Computed values

| crystal | symmetry | case | functional | result |
|---|---|---|---|---|
| AlScGe | P4/nmm, tetragonal | (1 0 0)-oriented surface, 15.4 Å thick film | PET-MAD-S 1.6 (machine-learned potential) | surface energy 1.25 J/m² |
| SnVW2S8 | Imm2, orthorhombic | neutral vanadium antisite on the tungsten site, 24 atoms per supercell | rVV10 | density of states within about 0.4 eV of the Fermi level 0.394 states/eV per atom; spin polarisation near the Fermi level 17.51 %; net spin moment of the cell 2.091 μB; largest spin moment on one atom 0.971 μB |
| Ga3AuBa2Ge4 | P-4m2, tetragonal | neutral gallium vacancy defect (Vac(Ga)) (5-fold site), 30-atom simulation cell, with respect to the elemental phases | PBEsol | formation energy 1.05 eV |
| ZnZr6Sb2 | P-62m, hexagonal | - | rSCAN | theoretical band gap 0.00 eV |